Computed values

According to DFT-HSE06, the neutral Sb_Se defect in monoclinic Sc6Sb3AsSe2 (C2/m, no. 12) (36-atom cell) has a density of states within about 0.4 eV of the Fermi level of 0.272 states/eV per atom.
In experiments on undoped BeS (F-43m), the band gap is 5.5 eV. At the PBEsol+D3 level, Au substituting for Be in zinc-blende BeS (F-43m) (1 in 16) shows a theoretical widest gap near the Fermi level of 2.583 eV and a theoretical gap between filled and empty levels of 0.000 eV.
At the DFT-HSE06 level, the (100) surface of tetragonal SrScIn intermetallic (P4/nmm, no. 129) (9.8 Å film) shows a theoretical band gap of 0.3 eV.
At the PET-OMat-S (machine-learned potential) level, cubic CoPTe (P213, no. 198) shows a volume of 17 Å³ per atom.
According to DFT-PBEsol, the (10-10) surface of hexagonal titanium tin antimonide (Ti6SnSb2) (P-62m, no. 189) (6.2 Å film) has a work function of 4.1 eV.
At the BEEF-vdW level, the neutral Y_Al defect in tetragonal yttrium scandium aluminum carbide (YSc2AlC) (P4/mmm, no. 123) (30-atom cell) shows a density of states within about 0.4 eV of the Fermi level of 0.608 states/eV per atom.
According to HISS, the (110) surface of tetragonal Mg4Ag5Bi intermetallic (P4/mmm, no. 123) (7.1 Å film) has a density of states within about 0.2 eV of the Fermi level of 0.306 states/eV per atom.
According to r2SCAN+SOC, the neutral Au_Pt defect (next to 1 Au and 11 Pt) in tetragonal Pt8Au intermetallic (I4/mmm, no. 139) (27-atom cell) has a density of states within about 0.4 eV of the Fermi level of 1.226 states/eV per atom.
According to DFT-r2SCAN, the (100) surface of La2NBi (P4/nmm) (7.2 Å film) has a mean distance to the nearest neighbour of 2.586 Å, a distance between the film's outermost nuclei of 4.881 Å and a shortest distance between two atoms of 2.154 Å.
According to DFT-PBEsol, the neutral Va_Ga defect (5-fold site) in tetragonal La2Pt4NiGa3 intermetallic (P-4m2, no. 115) (30-atom cell, from the pure elements) has a defect formation energy of 2.2 eV.
At the r2SCAN+D3(BJ)-ATM level, orthorhombic Rh6CuAl5 intermetallic (Cmmm, no. 65) shows a density of states within about 0.4 eV of the Fermi level of 0.254 states/eV per atom.
According to DFT-HSE06, the (110) surface of La6CN2 (P-1) (9.3 Å film) has a theoretical band gap of 0.0 eV.
According to DFT-r2SCAN, the (100) surface of tetragonal BaMgPt2Al intermetallic (I-4m2, no. 119) (8.6 Å film) has a work function of 3.3 eV.
At the DFT-HSE06 level, the (10-10) surface of rhombohedral scandium sulfide (Sc2S3) (R-3c, no. 167) (5.5 Å film) shows a mean distance to the nearest neighbour of 2.387 Å, a distance between the film's outermost nuclei of 6.080 Å and a shortest distance between two atoms of 2.335 Å.
According to DFT-r2SCAN, the (010) surface of Sc2PtSn (P21/m) (8.8 Å film) has a surface energy of 1.4 J/m².
At the DFT-PBEsol level, orthorhombic zirconium copper silicide (ZrCuSi) (Pnma, no. 62) shows an energy of formation of -0.7 eV per atom.